First-principles data

VTa2Si6 in Fmmm by PBE => volume 14 Å³/atom
ordered Ga₀.₇₅Al₀.₂₅P₀.₇₅As₀.₂₅ in Cm, monoclinic by MACE-MPA-0 (machine-learned potential) => volume 22 Å³/atom